Calculated properties

alpha-As2Se3, P_Se, on the 4e site with 2 As neighbours at a mean 2.41 Å by DD-RSH-CAM → d_min(P–Se), q = +1 2.27 Å, phosphorus displacement from the lattice site in the +1 charge state 0.36 Å, d_min(P–As), q = -1 2.29 Å, phosphorus displacement from the lattice site in the -1 charge state 0.40 Å